An O atom (bonded to 1 In, 1 Ga and 2 Zn at 1.91 to 2.29 Å) in amorphous InGaZnO<sub>4</sub> generated with a cooling rate of 270 K/ps (defect-free quenched configuration #8) was studied in HSE06 on r2SCAN geometries (remark: such values missed their lab check; a learned potential made the glass), where its ¹⁷O NMR quadrupolar coupling parameter C_Q equals -4.44 MHz.
Within HSE06-D3(BJ)//r2SCAN+rVV10, the reaction O-SiHCl2* + NH3 → O-SiHCl(NH2)* + HCl (co-reactant's ligand exchange; following O-H* + SiHCl3 → O-SiHCl2* + HCl; the grafted Si is bonded to one O of the surface) on hydroxylated α-cristobalite SiO<sub>2</sub>(101) with 4.9 single silanols per nm² (cell cross-section 1.63 nm² parallel to the surface) (remark: r2SCAN+rVV10 missed its lab check on barriers) is found to have an E<sub>a</sub> (relative to the adsorbed state) of 0.48 eV, a transition-state energy relative to the separated reactants of -0.24 eV, a reverse barrier (from the adsorbed state) of 0.36 eV and an overall reaction barrier, maximum energy rise from any state to a subsequent state, including product desorption of 0.91 eV.